DFT results

Calculations on triclinic Al3InGa2As6 (aluminum indium gallium arsenide) (P1) with DFT-r2SCAN (remark: doubtful: it includes the strain energy of another functional's geometry) yield a mixing enthalpy with respect to Cm In2GaAs3 and Cm Al2GaAs3 of 3.576 meV per atom.